Calculated properties

formula	space group	system	method	remark	surface energy [J/m2]	expt.
Pt2PdGe4(11-20) slab	R-3m	9.9 Å film	r2SCAN+SOC	doubtful: it includes the strain energy of another functional's geometry	1.00	-
Cs2CaCdI6	P-3m1	(10-10) surface, 14.3 Å film	PBEsol+D3(BJ)	doubtful: it includes the strain energy of another functional's geometry	0.16	-
Ba4AuAg2(010) slab	C2/m	12.0 Å film	PET-OMAD-S (machine-learned potential)	-	0.39	-
gamma-tellurium dioxide(100) slab	-	6.4 Å film	HISS	doubtful: it includes the strain energy of another functional's geometry	0.53	-
RuPt4Pd3	I4/mmm	(100) surface, 7.7 Å film	PBEsol	-	2.30	-
LaAg2Al2(100) slab	I4/mmm	9.0 Å film	SOGGA	doubtful: it includes the strain energy of another functional's geometry	1.32	-
Ta2Mo(100) slab	C2/m	16.0 Å film	PBEsol	-	3.25	-
ScZrZn3	Cmcm	(010) surface, 12.7 Å film	r2SCAN+D3(BJ)-ATM	-	1.41	-
Ta2Mo3(110) slab	P4/mmm	4.5 Å film	PBEsol	-	3.06	-
Ga3Al2P4Sb(010) slab	Imm2	7.9 Å film	LDA	doubtful: it includes the strain energy of another functional's geometry	0.90	-
LaFe2Si	R3m	(11-20) surface, 5.9 Å film	mBEEF	doubtful: it includes the strain energy of another functional's geometry	1.34	-
Ag9Cu	Pmmm	(110) surface, 4.6 Å film	EAM (force field)	-	0.87	-
CaLaPdAu(110) slab	F-43m	10.2 Å film	rMS-RPBEl	doubtful: it includes the strain energy of another functional's geometry	0.69	-
Pb3Sn2S2Se3(11-20) slab	R3m	8.4 Å film	PET-MAD-S 1.6 (machine-learned potential)	doubtful: the cells may differ in a second way, such as a distortion that only some of them made, so their differences needn't come from the stated change	0.22	-
MoAl	Fd-3m	(110) surface, 6.5 Å film	EAM (force field)	-	1.38	-
RhAsS(010) slab	Pca21	11.5 Å film	HISS	doubtful: it includes the strain energy of another functional's geometry	1.69	-
RhNi4(100) slab	I4/m	8.4 Å film	HSE06	doubtful: it includes the strain energy of another functional's geometry	1.79	-
Mg2Zn3STe4(11-20) slab	R3m	4.3 Å film	r2SCAN	-	0.29	-
Zr3NbC2N2(11-20) slab	P-6m2	6.3 Å film	HSE06	doubtful: it includes the strain energy of another functional's geometry	3.00	-
Hf2In4Ga(100) slab	P4/mbm	5.0 Å film	r2SCAN	-	1.19	-
HgZn2Se3	Cc	(010) surface, 12.3 Å film	HSE06	-	0.25	-
B1 indium(III) arsenide(110) slab	-	12.0 Å film	LDA	doubtful: it includes the strain energy of another functional's geometry	0.75	InAs (F-43m): surface energy = 0.43 J/m² (single crystal, (110) face, indentation)
Cs2PbCl2At2	I4/mmm	(100) surface, 11.3 Å film	PET-MAD-S 1.6 (machine-learned potential)	-	0.15	-
MgSc3In(001) slab	Cmcm	9.3 Å film	PET-OMat-S (machine-learned potential)	-	1.04	-
ScTiSnN(10-10) slab	P63mc	13.7 Å film	LDA	doubtful: it includes the strain energy of another functional's geometry	2.29	-
Sc4SiSe3(100) slab	I4/mmm	8.1 Å film	SevenNet-0 (machine-learned potential)	-	0.57	-
SrMgAg5(100) slab	I-4m2	10.8 Å film	MACE-MPA-0 (machine-learned potential)	-	0.73	-
NpIr2Si2(100) slab	P4/nmm	8.2 Å film	PET-OMat-S (machine-learned potential)	not the ground state	1.67	-
Rb4PtAs2	R-3m	(11-20) surface, 5.8 Å film	PBEsol	-	0.21	-
La3NiIn3Ge2	P-62m	(10-10) surface, 12.9 Å film	optB88-vdW	doubtful: it includes the strain energy of another functional's geometry	0.99	-
Ta2Rh3(010) slab	Fdd2	13.1 Å film	PBEsol	-	3.04	-
Ti3Ta(100) slab	Imm2	7.0 Å film	r2SCAN	-	2.21	-